Simulation summary

When a Zn atom (bonded to 4 O; 3.88 Å from the defect) at interstitial H (charge -1; as a hydroxyl; nearest metals Zn at 2.4 Å, In at 2.6 Å, In at 3.0 Å, Ga at 3.2 Å and Ga at 3.2 Å) in low-density a-InGaZnO4 (ρ = 5.24 g/cm³) is calculated with HSE06 on r2SCAN geometries (remark: such values missed their lab check; a learned potential made the glass; metals trap two of the electrons, and in HSE06 such forms are almost never as stable as charge +1; includes a lasting rearrangement of the glass), the zinc-67 quadrupolar coupling C_Q is -11.4 MHz.